compound & space group & theory & energy relative to the I-43d phase [meV/atom] \\
\hline
Hf$_3$N$_4$ & R-3m, rhombohedral & mBEEF & -33.39 \\